DFT results

- CaMg2WO6 in P2_1/c, monoclinic: r²SCAN enthalpy of formation -2.8 eV per atom
- (11-20)-oriented ScTlS2 surface in P6_3/mmc, hexagonal, 7.6 Å slab: r²SCAN electron affinity χ 2.8 eV
- Si2N2O in Cmc2_1, orthorhombic, Sb incorporated on the Si sublattice (SbSi), 1/12 substitution: r²SCAN (remark: doubtful) substitutional energy 6.5 eV
- GaAlNP in P3m1, Pb substituting for Ga, 1 in 9: PBEsol substitutional energy 1.2 eV
- WMoS2Te2 in P3m1, neutral W-on-Mo antisite (next to 3 S and 3 Te), 36-atom cell: rev-vdW-DF2 mean outward NN displacement Δr around the defect 0.000 Å, maximum host-atom displacement Δr_max 0.008 Å
- CoNiSi4 in R-3m, (11-20) surface, 7.5 Å film: rev-vdW-DF2 (remark: doubtful: it includes the strain energy of another functional's geometry) specific surface energy 1.7 J/m2
- (001)-oriented LiAgF4 surface in P2_1/c, monoclinic, 4.0 Å slab: PBEsol specific surface energy 0.2 J/m2
- (11-20)-oriented Sc2InAlN4 surface in P3m1, trigonal, 6.9 Å slab: PET-OMAD-S+D3(BJ) (machine-learned potential) specific surface energy 1.9 J/m2
- Mo3CrN4 in P-3m1: SevenNet-l3i5 (machine-learned potential) single-crystal elastic constant C44 14.46 GPa, VRH Poisson's ratio 0.425, longitudinal sound speed in the polycrystalline material 7.128 km s⁻¹, S-wave velocity of the polycrystalline material 2.579 km s⁻¹, Debye temperature from elastic constants 405.9 K
- (010)-oriented In3PAs2 surface in Imm2, orthorhombic, 19.2 Å slab: PBEsol electron affinity χ 4.4 eV
- (010)-oriented YTaO4 surface in P2/c, monoclinic, 5.4 Å slab: PBE0@PBE electron affinity χ 1.8 eV
- InGaSeTe in P3m1, sheet, 2 layers: MACE-MPA-0+D3(BJ) (machine-learned potential) cleavage energy E_cl 0.2 J/m2